| Crystal | System | Method | Mean net Bader charge of Ce [e] | Mean net Bader charge of Zr [e] | Mean net Bader charge of O [e] |
|---|---|---|---|---|---|
| polar orthorhombic (Pca21) ZrO$_{2}$ with Ce on 12.5% of the cation sites | -2% biaxial strain relative to the polar phase's (111) plane, lowest-energy orientation for this phase, one Zr$_{28}$Ce$_{4}$O$_{64}$ SQS cell | r2SCAN+rVV10 | 2.41 | 2.69 | -1.33 |